Calculated properties

CrAu5 [Cmmm]
functional: r2SCAN
mean energy of a set of vacancies: 0.63 eV

Hf-Fe-Ir compound Hf6Fe5Ir [Cmmm]
functional: r2SCAN
mean energy of a set of vacancies: 1.76 eV

Na-Ba-Pd compound Na3Ba9Pd2 [P-3m1]
functional: r2SCAN
mean energy of a set of vacancies: 0.62 eV

Cu-Al compound Cu5Al3 [Cmmm]
functional: r2SCAN
mean energy of a set of vacancies: 0.40 eV